With r²SCAN, we obtain for an O atom (bonded to 3 In at 2.02 to 2.14 Å) in amorphous multicomponent oxide with In, Ga and Zn cations in a mole ratio of 2:1:1 (undefected host, quenched structure no. 2) (remark: such values missed their lab check; a learned potential made the glass; the sign means little, as η is near 1) a quadrupole coupling C_Q of ¹⁷O of 5.41 MHz and a field-gradient asymmetry η of 0.94.

Calculations on a Zn atom (bonded to 4 O; 3.21 Å from the defect) at an O vacancy holding two H (charge +2; as one H on metal and a hydroxyl; the missing O was bonded to 1 In and 3 Zn; nearest metals Zn at 1.9 Å, Zn at 2.0 Å, Zn at 2.4 Å, In at 2.6 Å and Ga at 3.1 Å) in amorphous multicomponent oxide with In, Ga and Zn cations in a mole ratio of 1:1:4 with LAK on r2SCAN geometries (remark: such values missed their lab check; a learned potential made the glass; the sign means little, as η is near 1) yield a quadrupole coupling C_Q of ⁶⁷Zn of -21.8 MHz.

With HSE06 on r2SCAN geometries, we obtain for an O atom (bonded to 3 In; 3.11 Å from the defect) at an O vacancy holding two H (charge 0; as two H on metals; the missing O was bonded to 2 In and 1 Ga; nearest metals Ga at 1.9 Å, In at 2.1 Å, In at 2.2 Å, Ga at 3.6 Å and In at 3.7 Å) in amorphous In-Ga oxide (In:Ga = 1:1) (remark: such values missed their lab check; a learned potential made the glass) a quadrupole coupling C_Q of ¹⁷O of 6.21 MHz.

Calculations on a surface N atom (bonded to H and Si, and to O of the adsorbate; 0.6 Å below the adsorbate-free surface's top heavy atom) beside adsorbed atomic O on a-Si3N4 surface at coverages of 4.3 nm⁻² for NH2 and 4.3 nm⁻² for NH (adsorbed at a surface density of 0.86 × 10¹⁴ per cm²) with PBEsol ΔSCF on r2SCAN+rVV10 geometries (remark: its lab check passed, but had no case like this; one small patch, and a learned potential made the glass; the surface is metastable, as it has a lower form; a bond of the surface opens; less sure, as electrons probably drifted into a level that the hole pulls down) yield a core-level N 1s binding energy (from the vacuum level of the adsorbate-free surface, calibrated to one measured line) of 403.24 eV and a core-level N 1s binding-energy shift (relative to the substrate's own line) of 2.08 eV.

Calculations on the gas-phase reaction AlF2I → AlFI + F with a collision-limit estimate on ωB97M(2)//PBE0-D3(BJ) with Lindemann falloff (remark: not checked against measurements) yield a log10 of an upper bound on the rate constant in s⁻¹ (300 °C, in 100 Pa of N2) of -42.8.

Calculations on an Al monovacancy (VAl) in orthorhombic Al3Ni [Pnma] with r²SCAN (remark: this method missed its lab check on diffusion in compounds) yield a migration barrier counted from the lowest metastable state on its path (along c) of 0.36 eV.

Calculations on the gas-phase reaction AlEt3 + HF → AlEt2F + C2H6 with transition-state theory on CCSD(T)//PBE0-D3(BJ) (remark: not checked against measurements; the reactants first form a complex; the barrier from the reactants' complex may be much higher) yield a log10 of the rate per molecule in s⁻¹ under 100 Pa of the co-reactant (200 °C) of 5.3, a log10 of the rate per molecule in s⁻¹ under 100 Pa of the co-reactant (300 °C) of 4.9 and a log10 of the rate per molecule in s⁻¹ under 100 Pa of the co-reactant (400 °C) of 4.6.

Calculations on a neutral Al atom interacting with a neutral Ir atom in vacuum (lowest electronic state found, head-on collision, vs. center-of-mass energy) with scalar-relativistic MP2 (remark: not checked against measurements) yield a distance of closest approach (at 300 eV) of 0.793 Å.

With r2SCAN molecular dynamics, we obtain for the recoil ejection of SiF2 from the surface of F/Si(100) at a coverage of 10.2 nm⁻² (substrate initially bare with p(2×2) buckled dimers) (SiF2 group with 2 Si–Si bonds to the solid and its Si at 1.49 Å below the outermost atom, launched as a whole with 5.413 eV along the outward normal, 1.18 nm² surface cell, T = 0 K, single trajectory) a rise of the SiF2 (at 14.33 fs) of 0.55 Å, a rise of the SiF2 (at 28.68 fs) of 1.02 Å, a rise of the SiF2 (at 48.59 fs) of 1.52 Å, a rise of the SiF2 (at 87.82 fs) of 2.01 Å, a rise of the SiF2 (at 149.93 fs) of 2.52 Å and a rise of the SiF2 (at 198.97 fs) of 3.02 Å.

With r2SCAN on r2SCAN+rVV10 geometries, we obtain for an O atom (in C3H9O3Si; bonded to H and O; accepting an H bond from O, donating an H bond to O) of the adsorbed product of the step O-SiMe3* + O3 → O-SiMe2(CH2-OOOH)* (earlier: SiMe3(NMe2) binds at O-H and loses NMe2 as HNMe2) on α-cristobalite SiO2(101) slab with single (Q3) silanols at a coverage of 4.9 nm⁻² (adsorbed at a surface density of 0.61 × 10¹⁴ per cm²) (remark: the product may have lower forms; less sure, as electrons probably drifted into a level that the hole pulls down) a Bader charge of O (with the core hole, counting its charge) of -0.41 e and an adsorbate's gain of Bader electrons with the core hole (which overstates the charge transfer) of 0.09.

Calculations on an As atom occupying an O lattice site (AsO) in monoclinic HfO2 [P2_1/c] (on O bonded to 3 Hf at 2.08 Å on average, magnetization 1 μB per cell at charge 0 and 0 μB per cell at charge -1) with r²SCAN (remark: one charge is never the lowest (negative U); the host also self-traps holes; such barriers missed their lab check, and real ones can be far lower) yield a Marcus capture barrier (hole capture at charge -1) of 0.99 eV.

Calculations on the reaction H(g) + Cl* → HCl(g) (abstraction by a radical) at a surface C atom on otherwise hydrogen-covered 4H-SiC(000-1) (neighbouring C capped by H, 0.98 nm² simulation cell) with r2SCAN+rVV10 (remark: this method missed its lab check on barriers) yield an activation barrier (from the adsorbed state) of 0.02 eV, a transition-state energy (relative to the separated reactants) of -0.02 eV, a reverse barrier (from the adsorbed products) of 1.10 eV and an overall barrier (largest rise from any state to a later one, desorption included) of 0.18 eV.

With HSE06, we obtain for orthorhombic TaPd2 [Immm] (remark: not checked against measurements) a ballistic conductance per area (across the (001) plane) of 0.497 ×10¹⁵ S/m², a ballistic conductance per area (across the (100) plane) of 0.904 ×10¹⁵ S/m², a ballistic conductance per area (across the (010) plane) of 0.879 ×10¹⁵ S/m², a ballistic conductance per area (across the (110) plane) of 0.888 ×10¹⁵ S/m², a ballistic conductance per area (across the (101) plane) of 0.889 ×10¹⁵ S/m² and a ballistic conductance per area (across the (011) plane) of 0.828 ×10¹⁵ S/m².

With ωB97M-V//r2SCAN+rVV10, we obtain for hexafluoroacetylacetone (enol) adsorbed on hydroxylated monoclinic ZrO2(-111), with 4.5 bridging OH per nm² (coverage 0.75 per nm², reacted: split into C5HO2F6 (on Zr) and H (on O), 1 O-H bond opened) (remark: not checked against measurements; other products may be lower) a reactive adsorption energy from the gas (negative if exothermic) of -2.18 eV.

Calculations on a neutral Se atom interacting with a neutral Pt atom in vacuum (lowest electronic state found, relative to the separated-atom limit) with scalar-relativistic ωB97M-V (remark: not checked against measurements) yield an interaction energy (0.35 Å apart) of 9075.1 eV, an interaction energy (0.4 Å apart) of 6233.0 eV, an interaction energy (0.45 Å apart) of 4399.5 eV, an interaction energy (0.5 Å apart) of 3138.4 eV, an interaction energy (0.6 Å apart) of 1644.4 eV and an interaction energy (0.7 Å apart) of 927.2 eV.

With r2SCAN+rVV10, we obtain for the etch step *Co + *Br → CoBr(g) (the Co is an adatom, and takes Br from the terrace) on Co(0001) with 1.2×10¹⁴ Br/cm² on its terrace (A = 0.84 nm² per surface cell) (remark: not checked against measurements; the open-shell product is less sure; the product is barely a minimum) a desorption energy of the gaseous product of 3.88 eV.

Calculations on F_Si in TiSi(210) (Si/Ti-terminated, site depth 3.4 Å) (axes b < c < a) with RPBE on rescaled rev-vdW-DF2 geometries (remark: the same calculation in rev-vdW-DF2 missed its lab check on pure metals) yield a substitution energy (F taken from gaseous HF minus ½ H2, Si returned to solid Si) of 1.64 eV and a segregation energy (from the like site 5.0 Å deep, negative if this site is favored) of -0.13 eV.

Calculations on an O atom (bonded to 3 Ga; 3.01 Å from the defect) at interstitial H (charge +1; as a hydroxyl; nearest metals Ga at 2.5 Å, Zn at 2.5 Å, In at 3.0 Å, Ga at 3.4 Å and In at 3.4 Å) in amorphous multicomponent oxide with In, Ga and Zn cations in a mole ratio of 1:4:1 with LAK on r2SCAN geometries (remark: such values missed their lab check; a learned potential made the glass; the sign means little, as η is near 1) yield a quadrupole coupling C_Q of ¹⁷O of 2.41 MHz.

With r2SCAN ΔSCF, we obtain for an O atom (neighbours Ga at 1.82 Å (which has 4 O), Zn at 1.86 Å (4 O), Zn at 1.99 Å (3 O); 2.78 Å from the defect) at interstitial H (charge -1; as H on metal; nearest metals Zn at 1.7 Å, Zn at 1.7 Å, Ga at 3.3 Å, Zn at 3.5 Å and In at 3.7 Å) in a-InGaZnO4 at a low density of 5.53 g/cm³ (remark: not checked against measurements; a learned potential made the glass; usually not the lowest form at this charge; without the cell's charged background, about 0.2 eV higher per unit of positive charge) a core-level O 1s binding-energy shift (relative to its element's mean in the defect-free film) of -0.17 eV.

With binary-encounter-Bethe (BEB) theory on Hartree-Fock orbitals with an ωB97M-V threshold, we obtain for gaseous ZrCl4(CO) (name: carbonyltetrachlorozirconium) (remark: not checked against measurements; Hartree-Fock's electronic state may differ from DFT's) an electron-impact ionization rate coefficient (Maxwellian electrons, kT = 2 eV) of 2.1e-16 m³/s, an electron-impact ionization rate coefficient (Maxwellian electrons, kT = 3 eV) of 2.4e-15 m³/s, an electron-impact ionization rate coefficient (Maxwellian electrons, kT = 5 eV) of 1.9e-14 m³/s and an electron-impact ionization rate coefficient (Maxwellian electrons, kT = 10 eV) of 1.1e-13 m³/s.

With ωB97M-V//ωB97X-D3(BJ), we obtain for the gas-phase dissociation Si(NH2)(OMe)2⁻ → Si(NH2)(OMe) + OCH3⁻ (remark: not checked against measurements) a dissociation energy at 0 K of 2.44 eV.

With PBEsol (partly with r2SCAN force constants) + T-matrix and Boltzmann transport, we obtain for a C atom occupying a Sb lattice site (CSb) in cubic AlSb [F-43m] (q = -1, defect density 1×10²⁰ cm⁻³, without phonon-carrier scattering) (remark: the same calculation in r2SCAN missed its lab check on dopants that give free carriers; the defect's scattering is probably a little low) a lattice thermal conductivity at 300 K (with only the defect's force-constant change) of 25.3 W/(m K).

With optB88-vdW on rev-vdW-DF2 geometries, we obtain for an ordered monolayer of the amine C8H19N (R-NH2 → RNH2*, R = octyl) on bare (100) surface of TiN (remark: this kind of calculation missed its lab check) a packing density with the lowest energy per molecule (out of 3.2, 3.74 and 4.48) of 3.20 molecules/nm².

With PBEsol, we obtain for cubic Cu [Fm-3m] (constant hydrostatic P = −2 GPa, tension ∥ [100], other σij relaxed, σ and ε referenced to the state under P alone) a true tensile stress (at 1% tensile strain) of 0.88 GPa, a true tensile stress (at 2.5% tensile strain) of 2.30 GPa, a true tensile stress (at 5% tensile strain) of 4.96 GPa, a true tensile stress (at 7.5% tensile strain) of 7.74 GPa and a true tensile stress (at 10% tensile strain) of 10.5 GPa.

With binary-encounter-Bethe (BEB) theory on Hartree-Fock orbitals with an ωB97M-V threshold, we obtain for gaseous RhCp(C4H6) (name: (butadiene)(cyclopentadienyl)rhodium) (remark: not checked against measurements; Hartree-Fock's electronic state may differ from DFT's) a peak total electron-impact ionization cross section of 25.7 Å² and an electron energy at the peak of the ionization cross section of 75 eV.

With r²SCAN, we obtain for V_O near the a-ZrO2/a-Al2O3 interface (d = 1.7 Å from interface 2 into a-ZrO2, first shell 1 Al / 2 Zr, EF = EV (a-ZrO2), μ ref. O2 molecule) (remark: one site in one model; a nearby site is lower; a lower state of another sort isn't counted; includes a wider rearrangement of the stack; not converged with the cell's size; a lower structure may be missing; not checked against measurements) a formation energy (charge +2) of 0.19 eV.

Calculations on a surface Mg atom (bonded to 5 O, and to F of the adsorbate; 0.1 Å above the adsorbate-free surface's top heavy atom; one of 4 alike) beside intact adsorbed WF6 on bare MgO(100) (coverage 0.71 per nm²) with r2SCAN+rVV10 (remark: a bond of the surface opens) yield a shortest bond length Mg-O of 2.01 Å, a longest bond length Mg-O of 2.28 Å and a bond length Mg-F (to the adsorbate) of 2.06 Å.

Calculations on the oxidative addition W(CO)5(g) + SiH2Cl2(g) → WH(SiHCl2)(CO)5(g) with r2SCAN-D4//ωB97X-D3(BJ) (remark: the same calculation in ωB97M-V missed its lab check on activation energies) yield an activation enthalpy at 298 K (from separated reactants, singlet path) of -23.4 kJ/mol.

Calculations on Ga on Ge's site in cristobalite-like GeSe2 [I-42d] (with the pure elements as reservoirs) with r2SCAN+rVV10 with HSE06 band edges (remark: not checked against measurements) yield a formation energy with Fermi level in mid gap of -0.76 eV and a most stable charge with Fermi level in mid gap of -1 e.

With PBEsol ΔSCF on r2SCAN+rVV10 geometries, we obtain for a Br atom (bonded to Si of the surface) of reacted Br2 (split into Br (on Ge) and Br (on Si)) on H:Si0.5Ge0.5(100)-(2×1) with both atoms of every dimer singly H-terminated (adsorbed at a surface density of 0.82 × 10¹⁴ per cm²) (remark: its lab check passed, but had no case like this; one random arrangement of the alloy; other products may be lower) a core-level Br 3d5/2 binding energy (from the vacuum level of the adsorbate-free surface, calibrated to one measured line) of 74.02 eV.

Calculations on brittle cleavage parallel to the (100) crystallographic plane of cubic RuAl [Pm-3m] (cut between atomic planes 1.49 Å apart, with Ru outermost on one side and Al on the other, reconstructed in a cell of 4.22 × 4.22 Å) with r2SCAN+rVV10 on r2SCAN geometries (remark: not checked against measurements; r2SCAN probably overstates the clean faces' magnetism) yield a relaxed work of separation (both faces together, for the lowest structure found in r2SCAN) of 6.09 J/m².

Calculations on the etch step (*Ge)2(*GeBr)GeBr + HBr(g) → (*Ge)2GeBr2 + *GeHBr (HBr breaking the Ge-Ge dimer bond) on dimerized Ge(100)-(2×1) with one terminal Ge-Br bond per dimer atom (1.28 nm² slab model) with transition-state theory on r2SCAN+rVV10 (remark: this method missed its lab check on barriers) yield a log10 of the rate of crossing the barrier in s⁻¹ (from the gas at 1 Torr, per free site, 25 °C) of -23.6, a log10 of the rate of crossing the barrier in s⁻¹ (from the gas at 1 Torr, per free site, 250 °C) of -12.3, a log10 of the rate of crossing the barrier in s⁻¹ (from the gas at 1 Torr, per free site, 600 °C) of -6.0, a log10 of the rate constant of crossing the barrier in s⁻¹ (from the adsorbed state, 25 °C) of -18.0 and a log10 of the rate constant of crossing the barrier in s⁻¹ (from the adsorbed state, 250 °C) of -5.5.